Calculations on Ag2CdSiS4 (Pc, monoclinic) (carriers: electrons) with HSE06 with spin-orbit coupling where it matters, at 300 K yield a density-of-states mass of the electrons in HSE06 of 0.23 mₑ.

Calculations on ScPtSn (P-62c, hexagonal) with Meep, on r2SCAN yield a wire-grid extinction ratio at 365 nm of 32.9 dB and a wire-grid transmittance at 365 nm of 65 %.

Calculations on the CdWN2 (11-28) surface (P63/mmc, hexagonal) with DFT (r2SCAN) yield a surface energy of 1.0 J/m2.

Calculations on SrZrTeO6 (P312, trigonal) with DFT (r2SCAN) yield a volume of 15 Å³/atom.

Calculations on Sc2Ru12P7 (P-6, hexagonal) with linear response in r2SCAN yield an electron-phonon coupling λ of 0.46.

Calculations on Cu4Zn3Ga (P4/mmm) with DFT (r2SCAN) yield a density of 8.58 g/cm³, an energy above competing phases of 20 meV/atom, a cohesive energy of 2.96 eV/atom and a states at Fermi level of 0.22 per eV per atom.

Calculations on Ca3Al2O6 (tricalcium aluminate) (I4/mmm, tetragonal) with an independent-particle absorption spectrum (r2SCAN+rVV10, shifted to HSE06's gap) yield a computed height of the onset of absorption above the band gap of 1.17 eV, a birefringence at 589 nm of 0.035 and a refractive index at 589 nm of 1.81. In experiments on Ca3Al2O6 (cubic, Pa-3), the refractive index is 1.71 (clinker mineral).

With HSEsol, we obtain for Hg3BeSe4 (I-42m, tetragonal) a computed least direct gap of 0.75 eV, a computed band gap with spin-orbit coupling of 0.63 eV, a density of 7.75 g/cm³ and an energy above competing phases of 24 meV/atom.